The reaction Ru(cymene)(chd) → Ru(chd)* + cymene* (Ru(cymene)(chd) = (1,3-cyclohexadiene)(p-cymene)ruthenium) at a full inhibitor layer of aniline (bound by aniline → C6H6N* + ½ H2; 4.5 per nm²), less one molecule per cell, on bare TiN(100) (1.78 nm² cell, gas at 10 Pa) was studied in transition-state theory on r²SCAN+rVV10 (remark: not checked against measurements; from a constrained structure, not a true saddle; its electronic state is in doubt; the final products' energy is unknown; the inhibitors move aside, over an unknown barrier; with estimated vibrations), where its log₁₀ of the net reaction rate per surface site (s⁻¹) at 150 °C, side reactions ignored equals -55.9, its log₁₀ of the net reaction rate per surface site (s⁻¹) at 250 °C, side reactions ignored equals -45.7 and its log₁₀ of the net reaction rate per surface site (s⁻¹) at 350 °C, side reactions ignored equals -38.8.
Within transition-state theory on rev-vdW-DF2//r²SCAN+rVV10, Si(NCO)4 adsorbed on a full inhibitor layer of (dimethylamino)trimethylsilane (bound by SiMe3(NMe2) + H* → SiC3H9* + C2H7N; 2.8 per nm²) on amorphous SiO2 with 4.1×10¹⁴ OH/cm² (1.45 nm² surface unit cell, gas-phase pressure of 10 Pa) (remark: not checked against measurements; one patch of a glass that a learned potential made; the slab has a lower form; with estimated vibrations) is found to have a log10 of the equilibrium fractional coverage of the molecular (non-dissociated) precursor state at 250 °C, ignoring its reactions of -8.9.
Methoxo(methyl)bis(methylcyclopentadienyl)hafnium adsorbed on a full inhibitor layer of ethanol (bound by EtOH + OH* → C2H5O* + H2O; 5.9 per nm²), less one molecule per cell, on amorphous HfO2 with 6.7 OH per nm² (1.19 nm² cell) was studied in transition-state theory on rev-vdW-DF2//r²SCAN+rVV10 (remark: not checked against measurements; one patch of a glass that a learned potential made; with estimated vibrations), where its activation energy of non-dissociative desorption at 250 °C (Arrhenius) equals 0.70 eV, its log10 of the molecular desorption rate constant in s⁻¹ at 150 °C equals 10.4, its log10 of the molecular desorption rate constant in s⁻¹ at 250 °C equals 12.0 and its log10 of the molecular desorption rate constant in s⁻¹ at 350 °C equals 13.1.
Within optB88-vdW//r²SCAN+rVV10, the reaction C6H5S* + H2 → PhSH + H* at a full inhibitor layer of benzenethiol (bound by PhSH → C6H5S* + ½ H2; 2.0 per nm²) on bare W(110) (1.48 nm² cell) (remark: r2SCAN+rVV10 missed its lab check on layers' densities and losses; a lower path may exist; the products lie above the transition state) is found to have an energy barrier with respect to the adsorbed state of 1.02 eV, an apparent activation energy relative to the separated reactants of 0.93 eV and a maximum barrier from a local minimum on the reaction path of 1.92 eV.
Within transition-state theory on r²SCAN+rVV10, the reaction RuO4 → RuO3* + O* at a full inhibitor layer of butanethiol (bound by BuSH → C4H9S* + ½ H2; 6.1 per nm²) on bare Cu(111) (1.48 nm² cell, gas at 10 Pa) (remark: not checked against measurements; from a constrained structure, not a true saddle; includes a rearrangement of the surface; the adsorbed precursor is ionized, so this holds only at about one per cell; the inhibitors move aside, over an unknown barrier; the top may be a constrained point on the way into the layer; the top of the way in, as none of the reaction's own was located; with estimated vibrations) is found to have a log₁₀ of the net reaction rate per surface site (s⁻¹) at 350 °C, side reactions ignored of -1.9.
Within r²SCAN+rVV10, the reaction Ru(EtCp)2 → C14H17Ru* + H* (by C-H scission, with the H going to the surface's O; Ru(EtCp)2 = bis(ethylcyclopentadienyl)ruthenium) at a full inhibitor layer of aniline (bound by aniline → C6H6N* + ½ H2; 4.0 per nm²), less one molecule per cell, on Ru(0001)-(2×2)-O (0.25 ML, hcp sites) (supercell area of 1.76 nm²) (remark: not checked against measurements) is found to have a reaction energy from the separated reactants to the adsorbed products of -0.06 eV.
Within transition-state theory on optB88-vdW//r²SCAN+rVV10, the reaction Mo(CO)2(NO)* + H2 → Mo(CO)(NO)(H2)* + CO on β-Si3N4(0001) with 6.0 OH and 6.0 NH per nm², carrying the product of O-H* + Mo(MeCp)(CO)2(NO) → O-Mo(CO)2(NO)* + MeCpH (1.50 nm² surface unit cell, gas-phase pressure of 10 Pa) (remark: not checked against measurements; a higher saddle may lie on the way; the precursor's own reaction is doubtful; the saddle may be that of another motion; the slab has a lower form) is found to have a log₁₀ of the net reaction rate per surface site (s⁻¹) at 150 °C, side reactions ignored of -10.5, a log₁₀ of the net reaction rate per surface site (s⁻¹) at 250 °C, side reactions ignored of -7.7, a log₁₀ of the net reaction rate per surface site (s⁻¹) at 350 °C, side reactions ignored of -5.8 and a log₁₀ of the net reaction rate per surface site (s⁻¹) at 450 °C, side reactions ignored of -4.5.